According to transition-state theory on r2SCAN+rVV10, the reaction Ru(tmm)(CO)3 → Ru(tmm)(CO)2* + CO* (Ru(tmm)(CO)3 = tricarbonyl(trimethylenemethane)ruthenium) at a full inhibitor layer of acetylacetone (enol) (bound by Hacac → C5H7O2* + ½ H2; 2.5 per nm²), less one molecule per cell, on bare Ru(0001) (1.57 nm² cell, gas at 10 Pa) (remark: not checked against measurements; from a constrained structure, not a true saddle; the top may be a constrained point on the way into the layer; with estimated vibrations) has a log10 of the prefactor of the reaction from the adsorbed state in s⁻¹ (250 °C) of 12.8 and a log10 of the rate constant of the reaction from the adsorbed state in s⁻¹ (250 °C) of 7.5.

At the transition-state theory on r2SCAN+rVV10 level, the reaction AlMe2(OiPr) → AlMe2* + OiPr* (AlMe2(OiPr) = isopropoxodimethylaluminium) on bare molybdenum(110) (1.12 nm² surface unit cell, gas-phase pressure of 10 Pa) (remark: this method missed its lab check on sticking probabilities; a lower path may exist; other bonds change too; with estimated vibrations) shows a log10 of the prefactor of the reaction from the adsorbed state in s⁻¹ (250 °C) of 12.7 and a log10 of the rate constant of the reaction from the adsorbed state in s⁻¹ (250 °C) of 7.3.